Calculated properties

With r2SCAN+rVV10, we obtain for a phosphorus adatom on rhodium (100) (remark: the program warned about an electronic state) a minimum adatom–Rh distance in the ground-state adsorption geometry of 2.28 angstrom, an adatom height at the lowest-energy site, relative to the outermost atom of the clean surface of 1.26 angstrom, a Bader charge at the lowest-energy site of 0.05 e and a size of the adatom's Hirshfeld spin moment at its lowest-energy binding site of 0.00 μ_B.